| Formula | Symmetry | System | Method | Refractive index at 589 nm with excitons | measured |
|---|---|---|---|---|---|
| MgSiO3 | Cmcm | on the lattice of MgGeO3 | HSE06+BSE | 1.828 | unstrained MgSiO3 (clinoenstatite, P21/c): refractive index = 1.66 (at 589 nm) |